DFT results

compound & symmetry & functional & result & experiment \\
\hline
orthorhombic Rb6Si10O23 & Amm2, No. 38 & r2SCAN shifted to the HSE06 gap & index of refraction for a-polarized light (589 nm) 1.53; RI at 589 nm (along b) 1.54; refractive index n_c at 589 nm 1.54 & - \\
orthorhombic C5H8N2O2 & Pnma, No. 62 & r2SCAN+rVV10 shifted to the HSE06 gap & index of refraction for a-polarized light (589 nm) 1.84; RI at 589 nm (along b) 1.50; refractive index n_c at 589 nm 1.91 & - \\
orthorhombic Ca3BCNCl2 & Pnma, No. 62 & r2SCAN shifted to the HSE06 gap & index of refraction for a-polarized light (589 nm) 2.04; RI at 589 nm (along b) 2.01; refractive index n_c at 589 nm 2.25 & - \\
NiFeSe4 & P21/c & r2SCAN shifted to the HSE06 gap & refractive index at 589 nm for light polarized at 44° to a 4.76; RI at 589 nm (along b) 4.95; refractive index (589 nm, 44° from c) 5.00 & - \\
monoclinic magnesium niobium oxide (MgNb3O8) & Cm, No. 8 & r2SCAN shifted to the HSE06 gap & n (λ = 589 nm, E at 3° to b) 1.02; refractive index at 589 nm for light polarized at 8° to a 1.07; 589 nm index of refraction with vibration direction nearly normal to (001) 2.14 & - \\
rhombohedral Ag2MnTeO6 & R3, No. 146 & r2SCAN+U shifted to the HSE06 gap & RI at 589 nm (polarization ⊥ c) 2.55; refractive index n_c at 589 nm 2.51 & - \\
triclinic titanium oxide (Ti5O8) & P1, No. 1 & r2SCAN+U shifted to the HSE06 gap & refractive index (589 nm, 21° from c) 2.61; refractive index at 589 nm for light polarized at 47° to a 3.09; refractive index at 589 nm for light polarized at 52° to a 3.16 & - \\
Be2SnGeAs4 & I-4 & r2SCAN shifted to the HSE06 gap & RI at 589 nm (polarization ⊥ c) 3.99; refractive index n_c at 589 nm 3.80 & - \\
monoclinic bismuth gold tin telluride (BiAuSnTe3) & P21/m, No. 11 & r2SCAN shifted to the HSE06 gap + SOC & refractive index (589 nm, nearly ⊥ bc plane) 3.87; RI at 589 nm (along b) 4.56; refractive index (589 nm, 7° from c) 5.11 & - \\
monoclinic lithium copper hydride (Li2CuH3) & C2/c, No. 15 & r2SCAN shifted to the HSE06 gap & RI at 589 nm (along b) 2.21; refractive index (589 nm, 21° from c) 2.30; refractive index at 589 nm for light polarized at 18° to a 2.49 & - \\
orthorhombic potassium gadolinium phosphide (K3GdP2) & Ibam, No. 72 & r2SCAN+rVV10 shifted to the HSE06 gap & index of refraction for a-polarized light (589 nm) 2.63; RI at 589 nm (along b) 2.73; refractive index n_c at 589 nm 2.90 & - \\
YAlSe3 & Cm & r2SCAN+rVV10 shifted to the HSE06 gap & refractive index at 589 nm for light polarized at 18° to a 2.49; RI at 589 nm (along b) 2.61; refractive index (589 nm, 18° from c) 2.63 & - \\
GaMoO3 & C2/c & r2SCAN+U shifted to the HSE06 gap & refractive index at 589 nm for light polarized at 10° to a 2.04; refractive index (589 nm, 22° from c) 2.07; n (λ = 589 nm, E at 13° to b) 2.09 & - \\
rhombohedral AgSiP & R3m, No. 160 & r2SCAN shifted to the HSE06 gap & RI at 589 nm (polarization ⊥ c) 4.13; refractive index n_c at 589 nm 3.79 & - \\
monoclinic Li2YbGeOS3 & Cm, No. 8 & r2SCAN shifted to the HSE06 gap & refractive index (589 nm, 12° from c) 2.32; refractive index at 589 nm for light polarized at 52° to a 2.41; RI at 589 nm (along b) 2.49 & - \\
LaPO4 & P6222 & r2SCAN shifted to the HSE06 gap & RI at 589 nm (polarization ⊥ c) 1.63; refractive index n_c at 589 nm 1.68 & LaPO4 (monazite, P21/c): refractive index = 1.787 (at 589 nm, middle principal value), refractive index = 1.785 (at 589 nm, least principal value) \\
orthorhombic bismuth tin selenide (Bi2SnSe4) & Cmcm, No. 63 & r2SCAN shifted to the HSE06 gap + SOC & index of refraction for a-polarized light (589 nm) 4.39; RI at 589 nm (along b) 4.89; refractive index n_c at 589 nm 4.48 & - \\
Ba5Ru3O12 & Pnma & r2SCAN shifted to the HSE06 gap & index of refraction for a-polarized light (589 nm) 2.34; RI at 589 nm (along b) 2.27; refractive index n_c at 589 nm 2.66 & - \\
monoclinic Pb(XeF2)3(PF6)2 & C2/m, No. 12 & r2SCAN+rVV10 shifted to the HSE06 gap & RI at 589 nm (along b) 1.60; refractive index (589 nm, 25° from c) 1.60; refractive index at 589 nm for light polarized at 15° to a 1.73 & - \\
alpha-KDyW2O8 & - & r2SCAN shifted to the HSE06 gap & refractive index (589 nm, 64° from c) 2.07; refractive index at 589 nm for light polarized at 23° to a 2.12; RI at 589 nm (along b) 2.12 & - \\
monoclinic MgBr2·9H2O & C2/c, No. 15 & r2SCAN+rVV10 shifted to the HSE06 gap & RI at 589 nm (along b) 1.54; refractive index (589 nm, nearly ⊥ bc plane) 1.55; refractive index (589 nm, 5° from c) 1.58 & - \\
monoclinic barium platinum sulfide (BaPt2S4) & P21/m, No. 11 & r2SCAN shifted to the HSE06 gap & RI (λ = 589 nm, ⊥ ab plane) 2.97; RI at 589 nm (along b) 3.17; index of refraction for a-polarized light (589 nm) 3.42 & - \\
monoclinic copper gold selenide (CuAuSe4) & P21/m, No. 11 & r2SCAN shifted to the HSE06 gap & refractive index at 589 nm for light polarized at 41° to a 3.45; RI at 589 nm (along b) 4.57; refractive index (589 nm, 38° from c) 5.03 & - \\
monoclinic C14H12N2NiO2 & P21/c, No. 14 & r2SCAN+rVV10 shifted to the HSE06 gap & refractive index (589 nm, 24° from c) 1.65; RI at 589 nm (along b) 1.98; refractive index at 589 nm for light polarized at 28° to a 2.39 & - \\
Pd2AuF8 & C2/m & r2SCAN shifted to the HSE06 gap & refractive index (589 nm, nearly ⊥ bc plane) 2.88; refractive index (589 nm, 6° from c) 3.71; refractive index n for 589 nm light polarised nearly perpendicular to (010) 5.90 & - \\
rhombohedral rubidium mercury zirconium chloride (Rb2HgZrCl6) & R-3, No. 148 & r2SCAN+rVV10 shifted to the HSE06 gap & RI at 589 nm (polarization ⊥ c) 1.91; refractive index n_c at 589 nm 1.89 & - \\
LaTaON2 & P1 & r2SCAN shifted to the HSE06 gap & refractive index (589 nm, 46° from c) 2.95; refractive index at 589 nm for light polarized at 37° to a 3.09; n (λ = 589 nm, E at 53° to b) 3.12 & - \\
tetragonal Cu2MgSiTe4 & I-42m, No. 121 & r2SCAN+rVV10 shifted to the HSE06 gap & RI at 589 nm (polarization ⊥ c) 3.51; refractive index n_c at 589 nm 3.78 & - \\
C7H11ClCuN2O & P-1 & r2SCAN+rVV10 shifted to the HSE06 gap & refractive index at 589 nm for light polarized at 14° to a 1.60; n (λ = 589 nm, E at 48° to b) 1.78; refractive index (589 nm, 35° from c) 1.83 & - \\
monoclinic mercury indium tin iodide (HgIn2SnI4) & C2/m, No. 12 & r2SCAN+rVV10 shifted to the HSE06 gap & refractive index at 589 nm for light polarized at 33° to a 3.34; refractive index (589 nm, 55° from c) 3.54; RI at 589 nm (along b) 4.29 & - \\
hexagonal KLuPo2 & P63/mmc, No. 194 & r2SCAN+rVV10 shifted to the HSE06 gap & RI at 589 nm (polarization ⊥ c) 3.39; refractive index n_c at 589 nm 2.93 & - \\
rhombohedral BaMg(SO4)2 & R-3, No. 148 & r2SCAN shifted to the HSE06 gap & RI at 589 nm (polarization ⊥ c) 1.66; refractive index n_c at 589 nm 1.64 & - \\